Simulation summary

crystal & symmetry & method & average DOS within approximately ±0.2 eV of the Fermi level [states/eV per atom] & average Fermi velocity [10⁵ m/s] \\
\hline
TaSi2 & I4/mmm & PBE+SOC & 0.279 & 7.379 \\
SiSn & P2/c & PBE & 0.451 & 9.320 \\